Simulation summary

Calculations on the point defect Ir_{Ta} in TaSi2 (P6_222, hexagonal) (chemical-potential range limited by precipitation of the pure elements or by vacancies forming spontaneously, without other compounds as competing phases) with PBEsol on r2SCAN geometries (remark: not checked against measurements) yield a dissolution energy of Ir from bulk Ir (Ta-rich) of 1.26 eV and a dissolution energy of Ir from bulk Ir (Si-rich) of -0.48 eV.

With r2SCAN+rVV10 on rescaled r2SCAN geometries, we obtain for the point defect B_{i} in Hf (P6_3/mmc, hexagonal) (preferred site, B with 6 Hf nearest neighbors, B2H6 as B source and H2 as by-product) (remark: the same calculation in r2SCAN missed its lab check on heats of solution) a heat of solution without zero-point correction of -0.59 eV and a heat of solution with the ZPE correction calculated in r2SCAN of -0.93 eV.

With DD-PBE0 on r2SCAN geometries, we obtain for an Ru atom dissolved interstitially in amorphous Ge2As3Se5 (charge state q = -1, electron chemical potential at midgap, average over the cells' most stable sites) (remark: not checked against measurements; a learned potential made the glass; the guest binds to a flaw of the glass in some cells; the glass settled further in some cells) a solution energy relative to an isolated Ru atom of -5.79 eV.

Calculations on an extra Mo atom in amorphous sp²-bonded BN (charge +1, Fermi level at mid-gap, mean over cells' lowest sites) with HSE06 on r2SCAN geometries (remark: not checked against measurements; the glass is a bond-switching model; the glass settled further in some cells) yield a solution energy relative to an isolated Mo atom of -3.14 eV.

Calculations on Ni on Al's site in AuAl2 (Fm-3m) with PBEsol on r2SCAN geometries (remark: not checked against measurements) yield a dissolution energy of Ni with elemental bulk Ni and Al as reference states of 1.20 eV.

Calculations on the point defect Cd_{Si} in NiSi (Pnma, orthorhombic) (chemical-potential range limited by precipitation of the pure elements or by vacancies forming spontaneously, without other compounds as competing phases) with RPBE on r2SCAN geometries (remark: not checked against measurements) yield a dissolution energy of Cd from bulk Cd (Ni-rich) of 0.59 eV and a dissolution energy of Cd from bulk Cd (Si-rich) of 1.52 eV.

With RPBE on rescaled r2SCAN geometries, we obtain for N at a vacancy trap on the Si sublattice of TiSi2 (Cmcm, orthorhombic) (minimum-energy V_Si site, N neighbors: 3 Si + 2 Ti, incl. E_f(V_Si), μ_N from N2(g), μ_Si from elemental Si) (remark: not checked against measurements) a heat of solution without zero-point correction of 1.63 eV and a heat of solution with the ZPE correction calculated in r2SCAN of 1.67 eV.

With HSE06 on r2SCAN geometries, we obtain for an Ca atom dissolved interstitially in amorphous HfO2 (charge state q = +2, electron chemical potential at midgap, average over the cells' most stable sites) (remark: not checked against measurements; a learned potential made the glass) a solution energy relative to an isolated Ca atom of -5.86 eV.